Formula  Symmetry  System  Theory  Remark  Result
rutile TiO2  P42/mnm  Ir on Ti's site, charge +2, spin 3/2, about D2h symmetry, nucleus: O with 3 Ti at 1.93 to 2.00 Å, 4.56 Å from the atom with the most spin, mean of 8 alike  r2SCAN on HSE06 geometries  in a test radical the isotropic part was over 25% off the all-electron value  ¹⁷O hyperfine coupling (Axx + Ayy + Azz)/3 -0.32 MHz; anisotropic part b of the ¹⁷O hyperfine interaction (A∥ = a_iso + 2b) -0.44 MHz
CoAl  Pm-3m  one-dimensional strain normal to (111), laterally clamped  r²SCAN  run without spin, though a magnetic state lies lower at the highest stress  true stress at 18% elongation 34.9 GPa; true stress at 21% elongation 36.1 GPa; true stress at 24% elongation 36.8 GPa; true stress at 27% elongation 37.0 GPa; true stress at 30% elongation 36.9 GPa; true stress at 33% elongation 36.6 GPa
zinc-blende GaAs  F-43m  complex of silicon substituting for arsenic and a vacant gallium site, overall spin moment 0 μB when the defect charge is 0, 1 μB when it is -1  HSE  it has rearranged away from the named sites; the same atoms are lower as another defect; one charge is never the lowest (negative U)  acceptor ionization energy (0/-) 0.68 eV; acceptor level (0/-) below Ec 0.67 eV
amorphous In-Ga-Zn oxide (In:Ga:Zn = 3:2:1)  -  Zn atom (bonded to 4 O; 3.80 Å from the defect) at an O vacancy holding two H (charge +2; as one H on metal and a hydroxyl; the missing O was bonded to 1 In, 1 Ga and 1 Zn; nearest metals Zn at 1.9 Å, Ga at 1.9 Å, In at 2.3 Å, Ga at 3.3 Å and In at 3.7 Å)  r²SCAN  not checked against measurements; a learned potential made the glass; without the cell's charged background, about 0.2 eV higher per unit of positive charge; with the core hole its sign may differ  Zn 1s binding energy shift without final-state effects, relative to the Zn average in the defect-free film 0.29 eV; initial-state contribution to the Zn 1s binding energy shift, referenced to the same atom with no defect present 0.07 eV
α-quartz GeO2  P3121  N on O's site next to Y on Ge's site, charge +1, spin 1/2, about C1 symmetry, nucleus: O with 1 Ge at 1.70 Å and 1 Y at 2.05 Å, 3.3 Å from the atom with the most spin  HSE  a lower, rearranged state exists  smallest-magnitude principal value of the ¹⁷O hyperfine tensor 0.68 MHz; principal component of A(¹⁷O) with the second-largest magnitude 0.84 MHz; principal component of A(¹⁷O) with the largest absolute value -4.05 MHz; core correction A1c to the ¹⁷O Fermi-contact hyperfine coupling 1.25 MHz
pristine NiSi(010) in the Pnma setting with b as the smallest lattice parameter  -  surface Si atom (bonded to 4 Ni and Si, and to Hf of the adsorbate; 0.2 Å above the adsorbate-free surface's top heavy atom) beside intact adsorbed Hf(NMe2)4, 0.44 nm⁻² coverage  r2SCAN ΔSCF on r2SCAN+rVV10 geometries  its lab check passed, but had no case like this; the thin slab distorts; the surface is metastable, as it has a lower form; partly dissociated, with a bond stretched by over 18%  Si 2p3/2 core-level binding energy (CLBE, Fermi-level reference, aligned to one measured peak) 98.62 eV; Si 2p3/2 CLS relative to the substrate component -0.94 eV; initial-state contribution to the substrate-referenced silicon 2p3/2 binding-energy shift -0.81 eV; final-state component of the Si 2p3/2 CLS (referenced to the substrate line) -0.13 eV
(110) surface of molybdenum with a 2×1 superstructure of oxygen in threefold hollows at half-monolayer coverage  -  C atom (bonded to 2 H, N and C; one of 4 alike) of intact adsorbed Hf(NEtMe)4, 0.55 nm⁻² coverage  PBEsol ΔSCF on r2SCAN+rVV10 geometries  not checked against measurements; at best metastable, as a reacted form is lower  core-level C 1s binding-energy shift (relative to C bonded to 2 H, N and C in gaseous Hf(NEtMe)4, after adding the adsorbate-free surface's work function) -0.83 eV
4H-SiC  P63mc  Ge on Si's site next to S on C's site, on the hexagonal site of C and the hexagonal site of Si, net spin 0 μB at charge +2 and 1 μB at charge +1  HSE  the pair isn't bound at some charges; such values missed their lab check  relaxation energy in charge state +2, from the equilibrium geometry of charge state +1 0.61 eV; Huang–Rhys factor in charge state +2, starting from the geometry of charge state +1 11; effective mode energy in charge state +2, one-dimensional +2/+1 configuration coordinate 52 meV; effective mode energy in charge state +1, one-dimensional +2/+1 configuration coordinate 38 meV; full width at half maximum of the emission band at 0 K for hole capture at charge +1 0.49 eV
CH3OH(a) → CH3(a) + OH(a) on Ru(0001) precovered with 2.9 × 10¹⁴ PF3/cm²  -  1.02 nm² surface supercell  harmonic transition-state theory on RPBE//rev-vdW-DF2  the program warned about an electronic state  log10 of the forward rate coefficient in s⁻¹ at 200 °C -5.3; log10 of the forward rate coefficient in s⁻¹ at 300 °C -2.0; log10 of the forward rate coefficient in s⁻¹ at 400 °C 0.3; log10 of the reverse rate coefficient in s⁻¹ per surface site at 300 °C, for unit coverages of the reacting species -6.0; base-10 logarithm of the reaction probability per incident gas molecule at 300 °C, if not blocked by the layer -17.0
W  Pm-3n  A15 structure, (001)[110] shear, all other stress components relaxed  GGA-PBEsol  -  true shear stress at a shear strain of 21% 18.9 GPa; true shear stress at a shear strain of 24.5% 20.2 GPa
amorphous In-Ga-Zn oxide (In:Ga:Zn = 1:4:1)  -  Ga atom (bonded to 4 O; 3.80 Å from the defect) at an O vacancy holding one H (charge +1; as H on metal; the missing O was bonded to 1 In, 1 Ga and 1 Zn; nearest metals Ga at 1.9 Å, In at 2.1 Å, Zn at 2.2 Å, Ga at 3.5 Å and Zn at 3.6 Å)  LAK on r2SCAN geometries  such values missed their lab check; a learned potential made the glass  ⁷¹Ga quadrupolar coupling constant C_Q 20.3 MHz
gas-phase formation of Mo(C2H5)Cl3 and Al(C2H5)2Cl from MoCl4 and Al(C2H5)3 via ligand exchange  -  -  ωB97X-D3(BJ)  -  reaction entropy ΔSr (298 K, 1 bar) 18.7 J/(mol K); change in zero-point energy on reaction 1.6 kJ/mol
monoclinic HfO2  -  complex of sulfur substituting for oxygen and a vacant oxygen site, 3-fold Hf-coordinated O site (mean distance 2.08 Å) and 3-fold Hf-coordinated O site (mean distance 2.08 Å), total magnetic moment 1 μB for q = +3 and 0 μB for q = +2, metastable configuration for q = +3  HSE06 + one-dimensional multiphonon theory  it has rearranged away from the named sites; one charge is never the lowest (negative U); the carrier changes its orbital on the way; the host also self-traps holes; from an extrapolated curve; other routes probably dominate; the repulsion is overstated; depends on where the coupling is taken; such values missed their lab check badly, and real capture can be far faster  direct non-radiative multiphonon capture cross-section for holes at room temperature, defect initially in charge state +2 6e-22 cm²; direct non-radiative multiphonon capture cross-section for holes at 150 K, defect initially in charge state +2 1.6e-23 cm²; direct non-radiative multiphonon capture cross-section for holes at 450 K, defect initially in charge state +2 3.2e-21 cm²; nonradiative hole capture coefficient at room temperature, direct multiphonon emission, for a centre initially in charge state +2 4e-15 cm³/s; apparent activation energy Eσ for hole capture at charge +2, from the cross-section near 300 K 0.12 eV
α-quartz SiO2  -  complex of zirconium substituting for silicon and zirconium substituting for silicon, charge +1, spin 1/2, about C1 symmetry, nucleus: O with 1 Si at 1.62 Å and 1 Zr at 1.90 Å, 2.51 Å from the atom with the most spin  r2SCAN on HSE06 geometries  -  ¹⁷O quadrupole coupling constant -2.38 MHz; N↑ − N↓ in the atom's Voronoi cell 0.052 electrons
V_N–H complex near the Si(001)/Si3N4 interface  -  z = 3.7 Å into amorphous Si3N4, with z = 0 at interface 1  r²SCAN  one site in one model; this method missed its lab check  equilibrium Si-H bond length, charge state 0 1.459 Å; harmonic Si–H stretching wavenumber in charge state 0 2337 cm^-1; anharmonic Si-H stretch wavenumber, charge state 0 2275 cm^-1; harmonic Si–deuterium stretch wavenumber, q = 0 1682 cm^-1; Si-D stretch frequency including anharmonicity, defect charge 0 1649 cm^-1
Re_1 on monolayer WS2  -  -  r2SCAN+rVV10  -  nearest-neighbour distance to S at the saddle point for the most facile hop 2.61 Å; height above the topmost atom of the clean surface at the saddle point of the lowest-barrier hop 2.06 Å; Bader charge at the saddle point of the lowest-barrier hop 0.41 e; magnitude of the adatom's Hirshfeld spin moment at the transition state of the lowest-barrier hop 4.73 μ_B
migration of Ir atoms through the bulk rhodium lattice  -  -  GGA-PBEsol  the same calculation in r2SCAN missed its lab check  substitutional Ir energy relative to the most stable Ir site there 0.00 eV; relative energy of the substitutional Ir–vacancy pair on Rh sites, referenced to the most stable Ir state there 2.02 eV
TiN  Fm-3m  freestanding (100) thin film (t = 5.08 nm), 24-layer slab  RPBE on rescaled r2SCAN geometries  -  density of states at the Fermi level 0.434 states/(eV atom)
the reaction SiH2Cl2* → SiH2Cl* + Cl* on Si-terminated Mo3Si(110) precovered with 5.9 I per nm²  -  1.35 nm² cell  harmonic transition-state theory on RPBE//rev-vdW-DF2  the saddle has no imaginary mode on a rigid slab; the layer rearranges into a higher form than its reference, and a lower one may exist; DFT didn't follow the whole path  log10 of the reverse rate coefficient in s⁻¹ per surface site at 300 °C, for unit coverages of the reacting species 7.9
In-Ga-Zn oxide (amorphous, 2:3:1 metal atomic ratio)  -  In atom (bonded to 6 O; to 5 O without the defect; 2.89 Å from the defect) at interstitial H (charge -1; as a hydroxyl; nearest metals Ga at 2.3 Å, In at 2.8 Å, In at 2.8 Å, In at 2.9 Å and Ga at 2.9 Å)  r²SCAN  such values missed their lab check, which had only other elements; a learned potential made the glass; metals trap two of the electrons, and in HSE06 such forms are almost never as stable as charge +1; includes a lasting rearrangement of the glass  C_Q (e²qQ/h) of ¹¹⁵In 279 MHz; electric field gradient asymmetry parameter 0.74
In-Ga-Zn oxide (amorphous, 2:1:3 metal atomic ratio)  -  In atom (bonded to 5 O; to 6 O without the defect; 2.44 Å from the defect) at an O vacancy (charge +2; the missing O was bonded to 2 In and 2 Zn; nearest metals In at 2.4 Å, In at 2.4 Å, Zn at 2.6 Å, Zn at 3.4 Å and Zn at 3.5 Å)  r²SCAN  not checked against measurements; a learned potential made the glass; without the cell's charged background, about 0.2 eV higher per unit of positive charge; with the core hole its sign may differ  In 1s binding energy shift without final-state effects, relative to the In average in the defect-free film 0.19 eV; initial-state contribution to the In 1s binding energy shift, referenced to the same atom with no defect present 0.22 eV
Br/Ge(111) at a coverage of one Br on every top-layer Ge atom  -  etch step (*Ge)3GeBr + H(g) → (*Ge)2GeHBr + *Ge• (H• breaking the Ge-Ge back bond), 1.25 nm² supercell  r2SCAN+rVV10  its k-points omit Γ, so the gap may be too wide  calculated initial thin-slab band gap including surface states 1.31 eV; calculated thin-slab band gap including surface states with the products adsorbed 0.06 eV
C on an outer N site in free-standing monolayer WSi2N4  -  -  dielectric-dependent range-separated hybrid r2SCAN  -  favored charge state with the Fermi energy at the gap centre -1 e; maximum stable defect charge q_max 0.00 e; lower limit of the stable charge-state range -1 e
RuTi  Pm-3m  Y on Ti's site  PBEsol on r2SCAN geometries  not checked against measurements  dissolution energy of Y with elemental bulk Y and Ti as reference states 1.84 eV
wurtzite ZnO  -  rhenium substituting for zinc, charge +3, spin 1, about C3v symmetry, nucleus: O with 1 Re at 2.00 Å and 3 Zn at 2.09 Å, 2.0 Å from the atom with the most spin  HSE  -  smallest-magnitude principal value of the ¹⁷O hyperfine tensor 7.12 MHz; principal component of A(¹⁷O) with the second-largest magnitude -8.95 MHz; principal component of A(¹⁷O) with the largest absolute value -8.95 MHz; core correction A1c to the ¹⁷O Fermi-contact hyperfine coupling 6.55 MHz
isolated slab of 6 cation layers cleaved from bulk rutile GeO2 (P42/mnm) along the (110) plane  -  2×1 cell, bare, 2 La on Ge sites and 1 O vacancy per 36 Å² cell, dopants in the middle layers  r2SCAN on r2SCAN+rVV10 geometries  not checked against measurements  solution energy (taking up hexagonal La2O3 and giving off rutile GeO2) 0.545 eV per La; magnitude of the dopant-induced change in the vacuum potential step across the slab 1.76 eV
gas-phase InHF2···BH3 adduct formed prior to ligand exchange to InH2F and BH2F  -  total electron spin 0  PW6B95-D3(BJ)//ωB97X-D3(BJ)  not checked against measurements  H(298 K) − ΣH(free reactants, 298 K) -93.3 kJ/mol
hexagonal GaN  -  complex of boron substituting for gallium and an interstitial fluorine atom, charge -1, C3v symmetry, local vibrational mode: the highest of 7, shared by the defect's B and F  r²SCAN  -  harm. freq. 1161 cm^-1; ω_harm (defect B: ¹¹B → ¹⁰B) 1198 cm^-1; harmonic wavenumber after ¹⁴N → ¹⁵N isotope substitution at an N site 2.16 Å from the defect F atom 1160 cm^-1
clean MgO(100) surface  -  ordered monolayer of the alcohol C10H5F17O (R-OH → RO* + H*, R = 1H,1H,2H,2H-perfluorodecyl, H* on a surface anion), grafting density 3.25 molecules/nm², 2 per simulation cell  BEEF-vdW on rev-vdW-DF2 geometries  not checked against measurements; protons moved, so the layer isn't quite the equation's product  monolayer formation energy per molecule from the uncoated substrate and the vapor (negative values favorable) -1.48 eV
unsupported 6-cation-layer (100) slab cleaved from ferroelectric o-Hf0.5Zr0.5O2 (Pca21)  -  polar axis c, Hf and Zr in alternate planes, 1×2 cell, bare, doped with 1 N for O and 1 F for O per 51 Å² cell, dopants in the second cation layer at the face with the lower vacuum level before doping  r2SCAN+rVV10  not checked against measurements; the doped film is only metastable; the k-mesh can miss a band edge  IE on the side of the slab with the higher vacuum level before doping 7.59 eV; IE at the face with the lower vacuum level in the undoped film 7.02 eV; χ at the face whose vacuum level was higher before doping 4.02 eV; electron affinity at the face with the lower pre-doping vacuum level 3.46 eV; calculated energy gap (counting any surface states) 3.56 eV
hydrolysis of the Si–O bond in the SiO2 cluster model Si(OH)2F-OSi(OH)3 by H2O in aqueous solution  -  1 additional explicit water molecule(s), neat water, associative pathway  r2SCAN-D4/SMD//B3LYP-D4  this method missed its lab check; in ωB97M-V/SMD it lies below a neighboring minimum, so is no barrier from that side  ΔG(TS3, Si–O cleavage) vs. separated reactants at 25 °C 48.8 kJ/mol
F⁻-assisted Si–O hydrolysis step in the aqueous etching of SiO2 (modeled by the Si(OSiH3)3-OH cluster)  -  3 added explicit waters, c(etchant) = 1 mol/L, along the associative path  ωB97M-V/SMD//B3LYP-D4  this method missed its lab check  effective activation Gibbs energy at 25 °C (maximum rise above the lowest preceding minimum, reactants included) 72.4 kJ/mol; log10 of the pseudo-first-order Eyring rate constant per bond in s⁻¹ at 25 °C and 1 mol/L etchant 0.1; log_10 of the per-bond second-order Eyring rate constant (M⁻¹ s⁻¹) at 25 °C in the dilute limit 0.1